Q: What does PBEsol give for Si substituting for Al (site 2 of 5) in Ga3Al5N7P [P3m1] (1 in 15)?
A: The lattice parameter a is 3.191 Å, the lattice parameter c is 21.25 Å, the average distance from the impurity site to the 4 nearest atoms is 1.805 Å and the per-atom volume change ΔV/V$_0$ is -0.391 %.

Task: estimate the r²SCAN+D3(BJ) result for InGeTe$_3$ [No. 162].
Answer: lattice parameter a 7.145 Å and lattice parameter c 7.225 Å

Task: estimate the HSE06 result for iridium dinitride (IrN$_2$) [No. 14].
Answer: lattice parameter a 4.801 Å, unit-cell edge length b 4.872 Å, lattice parameter c 4.842 Å and angle β between the conventional lattice vectors a and c 108.0 deg

Q: What does PBEsol give for CuCoCl$_3$Br [No. 1] (remark: doubtful)?
A: The lattice parameter a is 5.525 Å and the unit-cell edge length b is 5.585 Å.